Simulation summary

According to DD-r²SCAN, Va_Hf in monoclinic HfO2 (net spin 1 μB at charge -1 and 0 μB at charge -2, in a metastable form at charge -2) (remark: one charge is never the lowest (negative U); one vibration describes it poorly; the host also self-traps holes; such values missed their lab check) has an emission width at 0 K (hole capture at charge -2) of 0.51 eV.